Computed values

With r²SCAN+SOC, we obtain for Ag1 Pd2 Zn1 (#225) a density of states within about 0.4 eV of the Fermi energy of 0.221 states/eV per atom.
With HSE06, we obtain for the neutral point defect N_i in In1 N2 Sb1 Ti4 (#187) (cell size N_atoms = 32) a density of states within about 0.4 eV of the Fermi energy of 0.404 states/eV per atom.
Calculations on Mg14CuBi (P-6m2) with PBEsol yield a density of states within about 0.4 eV of the Fermi energy of 0.427 states/eV per atom.
With optB86b-vdW, we obtain for Bi1 Rh1 S2 (#166) a density of states within about 0.4 eV of the Fermi energy of 0.262 states/eV per atom.
Calculations on SrMnNiGe2 (I-4m2) with optPBE-vdW yield a density of states within about 0.4 eV of the Fermi energy of 0.644 states/eV per atom, a spin polarisation of the electronic states near the Fermi level of 9.17 % and a largest atomic spin magnetic moment of 2.996 μB.
With r2SCAN, we obtain for the neutral point defect V_N (site 5 of 5) in C1 N5 Ta2 W4 (#156) (cell size N_atoms = 48) a density of states within about 0.4 eV of the Fermi energy of 0.372 states/eV per atom.
Calculations on the point defect Pb_Al (site 3 of 4) in Al4 C6 Hf2 Zr1 (#160) (1 of 16 replaced) with HSE03 yield a density of states within about 0.4 eV of the Fermi energy of 0.082 states/eV per atom.
Calculations on the point defect Cd_In (11-fold site) in Cu2 In3 (#164) (1 of 18 replaced) with r2SCAN yield a density of states within about 0.4 eV of the Fermi energy of 0.328 states/eV per atom.